DFT results

formula; system; method; remark; result
Be and Ti co-doped wurtzite AlN (16.7% and 16.7% of cation sites, respectively); zero stress, single Al32Be8Ti8N48 SQS, lowest-energy unconstrained switching path found, 48 f.u. reversed; HSE06 on r2SCAN+rVV10 geometries; not checked against measurements; transition-state energy for polarization switching, relative to the initial polar state 57.6 meV per formula unit
Hf0.5Zr0.5O2 (polar orthorhombic Pca2₁) doped with Ca on 6.25% of the cation sublattice and charge-balanced by vacancies on 3.12% of O sites; (111) film biaxially strained by +2%, one Hf15Zr15Ca2O62 SQS, P reversal in 32 f.u., lowest path found, path unconstrained; HSE06 on r2SCAN+rVV10 geometries; not checked against measurements; transition-state energy for polarization switching, relative to the initial polar state 32.8 meV per formula unit
anion-substituted WZ AlN ([P] = 2.08% of anions); no applied stress, Al48PN47 supercell, polarity inversion in 48 f.u. via the lowest-energy unconstrained route found; LDA; not checked against measurements; transition-state energy for polarization switching, relative to the initial polar state 90.7 meV per formula unit
polar orthorhombic (Pca21) ZrO2 with Y on 6.25% of the cation sites and Nb on 6.25% of the cation sites; (001) film at +2% biaxial strain, one quasi-random Zr28Y2Nb2O64 cell, uniform polarization reversal with oxygen crossing the cation planes, through Pbcm; r2SCAN; not checked against measurements; "transition-state energy for polarization switching, relative to the initial polar state 155.4 meV per formula unit; ΔE(reversed − initial), same dopant site occupancy 0.7 meV per formula unit; switched charge density along c divided by two (P_s) 74.3 μC/cm2"
polar orthorhombic Hf0.5Zr0.5O2 (Pca2₁) with N on 3.12% of anion sites, charge-compensated by vacancies on 1.56% of O sites; (111) film, -2% biaxial strain, Hf16Zr16O61N2 SQS cell, homogeneous polarization switching with polar and spacer layers interchanged; r2SCAN; not checked against measurements; "transition-state energy for polarization switching, relative to the initial polar state 58.5 meV per formula unit; ΔE(reversed − initial), same dopant site occupancy 40.6 meV per formula unit; switched charge density along c divided by two (P_s) 52.8 μC/cm2"
Zn and Ti co-doped wurtzite AlN (16.7% and 16.7% of cation sites, respectively); (0001) film biaxially strained by -1%, one Al32Zn8Ti8N48 SQS, P reversal in 48 f.u., lowest path found, path unconstrained; r2SCAN; not checked against measurements; transition-state energy for polarization switching, relative to the initial polar state 85.6 meV per formula unit
Si/Sn co-substituted Pca2₁ HfO2 (Si on 6.25% of cation sites, Sn on 6.25% of cation sites); zero stress, single Hf28Si2Sn2O64 SQS, lowest-energy unconstrained switching path found, 32 f.u. reversed; PBEsol; "not checked against measurements; the polar phase is strongly distorted; the path passes a structure below both polar states; the saddle is unconfirmed"; transition-state energy for polarization switching, relative to the initial polar state 15.5 meV per formula unit
La- and H-doped o-ZrO2 (Pca2₁), La on 6.25% of cation sites and H on 3.12% of anion sites; zero stress, single Zr30La2O62H2 SQS, lowest-energy unconstrained switching path found, 32 f.u. reversed; r2SCAN+rVV10; not checked against measurements; transition-state energy for polarization switching, relative to the initial polar state 36.5 meV per formula unit
w-ZnO:Be with Be at 8.33% of cation sites; (0001) epitaxial film, biaxial strain of +3%, alloy modelled by one Zn44Be4O48 SQS, spatially uniform P reversal passing through hexagonal BN-like layers; r2SCAN+rVV10; not checked against measurements; "transition-state energy for polarization switching, relative to the initial polar state 126.9 meV per formula unit; ΔE(reversed − initial), same dopant site occupancy 0.1 meV per formula unit; switched charge density along c divided by two (P_s) 75.0 μC/cm2"
polar orthorhombic (Pca21) ZrO2 with Ba on 6.25% of the cation sites and compensating vacancies on 3.12% of the O sites; (111) film at -2% biaxial strain, one quasi-random Zr30Ba2O62 cell, uniform polarization reversal with oxygen crossing the cation planes, through Pbcm; HSE06 on r2SCAN+rVV10 geometries; not checked against measurements; transition-state energy for polarization switching, relative to the initial polar state 119.0 meV per formula unit
w-Al0.67Sc0.33N:Y with Y at 16.7% of cation sites; (0001) film biaxially strained by +3%, one Al24Sc16Y8N48 SQS, P reversal in 48 f.u., lowest path found, path unconstrained; HSE06 on r2SCAN+rVV10 geometries; not checked against measurements; transition-state energy for polarization switching, relative to the initial polar state 21.9 meV per formula unit
wurtzite-type AlN containing Hf at 6.25% of cation sites and charge-balancing cation vacancies at 2.08% of cation sites; (0001) film biaxially strained by -3%, one Al44Hf3N48 SQS, P reversal in 48 f.u., lowest path found, path unconstrained; HSE06 on r2SCAN+rVV10 geometries; not checked against measurements; transition-state energy for polarization switching, relative to the initial polar state 79.9 meV per formula unit